DFT results

According to mBEEF, YSc2InP [P4/mmm, No. 123] has a ΔEf of -0.85 eV per atom.